First-principles data

DFT-PBEsol predicts that a (110)-oriented surface of chalcopyrite As2SnZn (4.1 Å thin film) has an IP of 5.1 eV.